First-principles data

free-standing (101) slab of tetragonal (P42/nmc) HfO2 with 6 cation layers, indexed on a 3.6 × 3.6 × 5.2 Å cell, bare, doped with 2 Nd for Hf and 1 O vacancy per 45 Å² cell, dopants in the middle layers by r²SCAN+rVV10 (remark: not checked against measurements; includes the doped film's leaving its phase) → solution energy (taking up hexagonal Nd2O3 and giving off monoclinic HfO2) -0.618 eV per Nd, magnitude of the change in the vacuum-level step ΔE_vac due to doping 0.46 eV